1. TiP2S6 (space group R3), neutral S vacancy (site 1 of 2), 36-atom cell: r2SCAN+D3(BJ) computed widest DOS gap near the Fermi level EF 1.214 eV, computed occupied-unoccupied gap 1.214 eV
2. MgPb2S2Se (space group #156): HSE06 cell parameter a 4.079 Å, cell length c 10.19 Å
3. SrSiO3 (space group Pm-3m), Se substituting for O, 1 in 24: r2SCAN ⟨dNN⟩ (dopant site, 2-fold coordination) 2.358 Å, relative change in mean atomic volume 11.02 %
4. TaFePt14 (space group P4/mmm), neutral Fe-on-Pt antisite (site 3 of 5), 32-atom cell: PBEsol electronic DOS in a window of about ±0.4 eV centered on the Fermi energy 1.025 states/eV per atom, DOS spin polarization near EF -3.81 %, net μ_spin per cell 12.26 Bohr magnetons, maximum site-projected spin moment 3.255 Bohr magnetons
5. intermetallic TaCo3 (100) surface (space group #139), t_film = 9.0 Å: SevenNet-0 (machine-learned potential) γ_surf 2.21 J/m^2
6. intermetallic MgNiIn5 (space group #123), neutral point defect V_Mg, calculated in a cell of 28 atoms: LDA electronic DOS in a window of about ±0.4 eV centered on the Fermi energy 0.445 states/eV per atom
7. Zr3TiRh4 (space group P4/mmm), (110) surface, 11.0 Å film: r2SCAN computed energy band gap 0.00 eV
8. Y3Zr3TaN8 (yttrium zirconium tantalum nitride) (space group #166), point defect Hf_Zr, 1 in every 12 substituted: r2SCAN (remark: doubtful: two programs disagree under PBEsol) substitution energy E_sub -0.07 eV